Simulation summary

Crystal & Space group & Case & Theory & Result \\
\hline
monoclinic GeMnSe4 & C2/m & - & r²SCAN+rVV10 & cell volume per atom 21.9 Å^3/atom \\
trigonal NbSe5Te3W3 & P3m1 & uniaxially strained by +3% along [0001] & DFT-LDA & density of states N(E) averaged over approximately E_F ± 0.4 eV 0.280 states/eV per atom \\